formula & case & method & remark & segregation energy from the same sort of site in bulk CoSi2 (negative if bound) (most stable site) [eV] \\
\hline
Ti substituting for Co at the Σ5 (310)[001] symmetric tilt grain boundary of fluorite CoSi$_{2}$ & 1.12 solute atoms per nm² & RPBE & not checked against measurements; a lower structure may exist; a lower, rearranged form isn't counted & -1.77 \\